Computed values

When a (112) slab of LaIr2Ge2 [P4/nmm] is calculated with r2SCAN, the work function is 3.92 eV.